orthorhombic Ge3NdNi (space group #65) by r²SCAN -> mean Bader basin volume (Nd) 19.5 Å³, mean Bader basin volume (Ni) 14.1 Å³, mean Bader basin volume (Ge) 19.9 Å³